Calculated properties

| crystal | symmetry | system | method | remark | result |
|---|---|---|---|---|---|
| zinc-blende InP | F-43m | Y on In's site, in its lowest form at each charge | r2SCAN meta-GGA | - | isotropic principal value of the elastic dipole (positive if it expands the crystal) (charge 0) 4.8 eV |
| GaP | - | Mg atom occupying a Ga lattice site (MgGa), ground-state structure at each charge state q | HSE06 hybrid DFT | not checked against measurements | isotropic principal value of the elastic dipole (positive if it expands the crystal) (charge -1, Fermi level at the valence band top) 3.7 eV |
| c-BAs | - | Cr atom occupying a B lattice site (CrB), ground-state structure at each charge state q | DD-r2SCAN | not checked against measurements | isotropic principal value of the elastic dipole (positive if it expands the crystal) (charge +1, Fermi level at the valence band top) 14.3 eV |